First-principles data

crystalline Hf3ZrN4 on amorphous HfO2 with 4.5 O/nm² between them | r2SCAN (remark: a learned potential made the glass) | work function of the parted electrode 5.381 eV
PdRu gate electrode on amorphous HfSiO$_{4}$ | r2SCAN (remark: a learned potential made the glass) | work function of the parted electrode 4.612 eV | unrelaxed work of separation 0.709 J/m²
crystalline Al$_{3}$Nb gate electrode on amorphous HfSiO$_{4}$, with 2 O/nm² at the interface | r2SCAN (remark: a learned potential made the glass) | work function of the parted electrode 4.246 eV | unrelaxed work of separation 1.171 J/m²
crystalline Hf3NbC4 on amorphous HfO2 with 2 O/nm² between them | r2SCAN (remark: a learned potential made the glass) | work function of the parted electrode 5.281 eV | unrelaxed work of separation 3.411 J/m²
Rh3Sn on amorphous HfO2 | r2SCAN (remark: a learned potential made the glass) | work function of the parted electrode 4.482 eV | unrelaxed work of separation 0.986 J/m²
Ta gate electrode on amorphous HfSiO$_{4}$ | r2SCAN (remark: a learned potential made the glass) | work function of the parted electrode 3.674 eV | unrelaxed work of separation 2.669 J/m²
crystalline MoN gate electrode on amorphous ZrO$_{2}$, with 7 O/nm² at the interface | r2SCAN (remark: a learned potential made the glass) | work function of the parted electrode 6.329 eV
largely disordered RhTi gate electrode on amorphous ZrO$_{2}$ | r2SCAN (remark: a learned potential made the glass) | work function of the parted electrode 3.547 eV | unrelaxed work of separation 4.348 J/m²
crystalline Pt on amorphous HfO2 with 2 O/nm² between them | r2SCAN (remark: a learned potential made the glass) | work function of the parted electrode 6.240 eV | unrelaxed work of separation 1.778 J/m²
Pt$_{3}$Ti gate electrode on amorphous ZrO$_{2}$ | r2SCAN (remark: a learned potential made the glass) | work function of the parted electrode 4.572 eV | unrelaxed work of separation 2.015 J/m²
crystalline IrV on amorphous HfSiO4 with 7 O/nm² between them | r2SCAN (remark: a learned potential made the glass) | work function of the parted electrode 5.679 eV | unrelaxed work of separation 1.756 J/m²
largely disordered AuTl gate electrode on amorphous HfO$_{2}$, with 2 O/nm² at the interface | r2SCAN (remark: a learned potential made the glass) | work function of the parted electrode 4.365 eV | unrelaxed work of separation 1.728 J/m²
largely disordered Lu$_{3}$Ir gate electrode on amorphous HfSiO$_{4}$, with 2 O/nm² at the interface | r2SCAN (remark: a learned potential made the glass) | work function of the parted electrode 3.072 eV | unrelaxed work of separation 3.408 J/m²
GaZr on amorphous HfO2 | r2SCAN (remark: a learned potential made the glass) | work function of the parted electrode 3.514 eV | unrelaxed work of separation 2.234 J/m²
AlBa gate electrode on amorphous ZrO$_{2}$ | r2SCAN (remark: a learned potential made the glass) | work function of the parted electrode 2.284 eV | unrelaxed work of separation 2.115 J/m²
MoSi gate electrode on amorphous Al$_{2}$O$_{3}$ | r2SCAN (remark: a learned potential made the glass) | work function of the parted electrode 4.425 eV | unrelaxed work of separation 1.087 J/m²
crystalline Ti$_{3}$Tl gate electrode on amorphous Al$_{2}$O$_{3}$, with 2 O/nm² at the interface | r2SCAN (remark: a learned potential made the glass) | work function of the parted electrode 3.913 eV | unrelaxed work of separation 2.988 J/m²
NiSi3 on amorphous Al2O3 | r2SCAN (remark: a learned potential made the glass) | work function of the parted electrode 4.717 eV | unrelaxed work of separation 1.560 J/m²
crystalline Os$_{3}$Tc gate electrode on amorphous Al$_{2}$O$_{3}$, with 4.5 O/nm² at the interface | r2SCAN (remark: a learned potential made the glass) | work function of the parted electrode 5.654 eV | unrelaxed work of separation 1.386 J/m²
crystalline Nb$_{3}$Zr gate electrode on amorphous ZrO$_{2}$, with 2 O/nm² at the interface | r2SCAN (remark: a learned potential made the glass) | work function of the parted electrode 4.279 eV | unrelaxed work of separation 3.445 J/m²
crystalline Zr$_{3}$MoN$_{4}$ gate electrode on amorphous Al$_{2}$O$_{3}$ | r2SCAN (remark: a learned potential made the glass) | work function of the parted electrode 2.561 eV | unrelaxed work of separation 1.831 J/m²
CoLu gate electrode on amorphous ZrO$_{2}$ | r2SCAN (remark: a learned potential made the glass) | work function of the parted electrode 3.196 eV | unrelaxed work of separation 3.807 J/m²
MoTi gate electrode on amorphous Al$_{2}$O$_{3}$ | r2SCAN (remark: a learned potential made the glass) | work function of the parted electrode 3.683 eV | unrelaxed work of separation 2.922 J/m²
BiLu gate electrode on amorphous ZrO$_{2}$ | r2SCAN (remark: a learned potential made the glass) | work function of the parted electrode 3.383 eV | unrelaxed work of separation 2.541 J/m²
Ni$_{3}$Be gate electrode on amorphous HfSiO$_{4}$ | r2SCAN (remark: a learned potential made the glass) | work function of the parted electrode 4.409 eV | unrelaxed work of separation 1.359 J/m²
crystalline ZrAlC$_{2}$ gate electrode on amorphous HfO$_{2}$, with 7 O/nm² at the interface | r2SCAN (remark: a learned potential made the glass) | work function of the parted electrode 5.158 eV
Pd3Ni on amorphous HfSiO4 | r2SCAN (remark: a learned potential made the glass) | work function of the parted electrode 4.861 eV | unrelaxed work of separation 1.001 J/m²
Ir$_{3}$La gate electrode on amorphous ZrO$_{2}$ | r2SCAN (remark: a learned potential made the glass) | work function of the parted electrode 2.680 eV | unrelaxed work of separation 3.032 J/m²
crystalline TaWN2 on amorphous HfSiO4 with 7 O/nm² between them | r2SCAN (remark: a learned potential made the glass) | work function of the parted electrode 6.140 eV
crystalline HfTi gate electrode on amorphous Al$_{2}$O$_{3}$, with 4.5 O/nm² at the interface | r2SCAN (remark: a learned potential made the glass) | work function of the parted electrode 3.931 eV | unrelaxed work of separation 2.838 J/m²
Re$_{3}$Zr gate electrode on amorphous ZrO$_{2}$ | r2SCAN (remark: a learned potential made the glass) | work function of the parted electrode 3.570 eV | unrelaxed work of separation 3.439 J/m²
crystalline Nb3ZrC4 on amorphous Al2O3 with 4.5 O/nm² between them | r2SCAN (remark: a learned potential made the glass) | work function of the parted electrode 4.701 eV